formula, symmetry, theory, mean atomic volume [Å³ per atom]
Fe₃Co₂Mn intermetallic, "P3̄m1, no. 164", PBEsol, 11.0